| Formula | Space group | System | Theory | Remark | Result |
|---|---|---|---|---|---|
| wurtzite aluminium nitride | P6₃mc | Zr_Al-Vac_N, charge -1, spin 1/2, about Cs symmetry, nucleus: N with 4 Al at 1.87 to 1.95 Å, 3.52 Å from the atom with the most spin, mean of 2 alike | HSE06 | the sign means little, as η is near 1 | ¹⁴N NQCC 0.25 MHz; quadrupole asymmetry parameter 0.92 |
| h-boron nitride | P6₃/mmc | Si_B-Si_B, at the measured lattice, charge +1, spin 1/2, about C1 symmetry, nucleus: N with 3 B at 1.45 Å, 3.07 Å from the atom with the most spin | r²SCAN on HSE06 geometries | - | ¹⁴N NQCC 0.01 MHz; N↑ − N↓ in the atom's Voronoi cell 0.070 electrons |
| wurtzite GaN | P63mc | Li on Ga's site next to O on N's site, charge +1, spin 1, about C1 symmetry, nucleus: N with 3 Ga at 1.95 Å and 1 Li at 2.31 Å, with the most spin, mean of 2 alike | r²SCAN on HSE06 geometries | - | ¹⁴N NQCC 3.18 MHz; N↑ − N↓ in the atom's Voronoi cell 0.635 electrons |
| β-trisilicon tetranitride | P6₃/m | Rhᵢ center, charge 0, spin 1/2, about C1 symmetry, nucleus: N with 3 Si at 1.75 Å, 2.58 Å from the atom with the most spin | r²SCAN on HSE06 geometries | - | ¹⁴N NQCC -1.58 MHz; N↑ − N↓ in the atom's Voronoi cell 0.032 electrons |
| disilicon dinitride oxide | Cmc2₁ | Sc_Si center, charge 0, spin 1/2, about C1 symmetry, nucleus: N with 2 Si at 1.75 Å and 1 Sc at 2.19 Å, with the most spin | r²SCAN on HSE06 geometries | - | ¹⁴N NQCC 4.41 MHz; N↑ − N↓ in the atom's Voronoi cell 0.724 electrons |